DFT results

At the PBEsol level, the cubic SrB₆(110) surface [Pm-3m, No. 221] (11.8 Å film) shows a work function φ of 5.0 eV. Experimentally, SrB6 (Pm-3m) has a work function of 2.67 eV (Richardson constant 0.14 A/cm2K2).
At the WC level, the monoclinic AuIn₂Sn₂(001) surface [C2/m, No. 12] (12.7 Å film) shows a work function φ of 4.1 eV.
According to PBEsol, the hexagonal RuIr(11-20) surface [P-6m2, No. 187] (9.5 Å film) has a work function φ of 4.8 eV.
According to PBEsol, the tetragonal BaCo₂As₂(101) surface [I4/mmm, No. 139] (11.0 Å film) has a work function φ of 4.1 eV.